Calculated properties

r²SCAN+U gives KPbPuCl₆ [No. 102] a mean Bader basin volume (K) of 21.2 Å³, a mean Bader basin volume (Pb) of 25.0 Å³, a mean Bader basin volume (Pu) of 20.9 Å³ and a mean Bader basin volume (Cl) of 36.6 Å³.
DFT-r2SCAN gives LaPt [Pnma] a mean Bader basin volume (La) of 21.9 Å³ and a mean Bader basin volume (Pt) of 28.7 Å³.